DFT results

monoclinic HfSe3(001) deposited on orthorhombic BaPdS2(110) by r2SCAN+rVV10 -> work of separation 0.375 J/m2, minimum interfacial distance 3.39 angstrom, interfacial dipole 1.26 eV
R-3m Bi4Te3(10-14) on P63/m AcCl3(10-10) by r2SCAN+rVV10 -> work of separation 0.286 J/m2, minimum interfacial distance 3.01 angstrom, interfacial dipole -0.101 eV
cubic Ca(111) deposited on InSe(0001) (P-6m2) by r2SCAN+rVV10 (remark: this method failed a lab check: work of separation) -> work of separation 1.92 J/m2
interface between In(101) and TiO2(101) (anatase type) by r2SCAN+rVV10 (remark: this method failed a lab check: a work of adhesion's change between two substrates) -> work of separation 0.550 J/m2, min(W_sep, 2γ_metal) 0.545 J/m2, Young's contact angle 86.9 degrees
fcc Al(111) deposited on orthorhombic FeAl6(001) by r2SCAN+rVV10 -> work of separation 1.86 J/m2, minimum interfacial distance 2.38 angstrom, Φ(Al) − Φ(FeAl6) -0.372 eV
D022 NbGa3(001) deposited on cubic GeTe(100) by r2SCAN+rVV10 (remark: this method failed a lab check: work of separation) -> work of separation 1.33 J/m2
cubic HfN(100) deposited on tetragonal CaMoO4(001) by r2SCAN+rVV10 (remark: this method failed a lab check: work of separation) -> work of separation 1.91 J/m2
hexagonal InN(10-10) deposited on rhombohedral La4Ti3O12(10-14) by r2SCAN+rVV10 -> work of separation 1.37 J/m2, minimum interfacial distance 2.11 angstrom, interfacial dipole 0.644 eV
interface between Ru(0001) and rock salt-structured MgO(110) by r2SCAN+rVV10 (remark: this method failed a lab check: a work of adhesion's change between two substrates) -> work of separation 2.26 J/m2, min(W_sep, 2γ_metal) 2.26 J/m2, Young's contact angle 108 degrees
cubic BaO(100) deposited on cubic GeTe(100) by r2SCAN+rVV10 -> work of separation 0.770 J/m2, minimum interfacial distance 1.79 angstrom, interfacial dipole -2.51 eV
orthorhombic Sn2S3(001) deposited on orthorhombic Si2N2O(110) by r2SCAN+rVV10 -> work of separation 0.675 J/m2, minimum interfacial distance 2.12 angstrom, interfacial dipole -0.410 eV
Pm-3m CuAu3(111) on I4/mcm Zr2Si(001), fit 2 by r2SCAN+rVV10 -> work of separation 3.76 J/m2, minimum interfacial distance 2.47 angstrom, Φ(CuAu3) − Φ(Zr2Si) 1.17 eV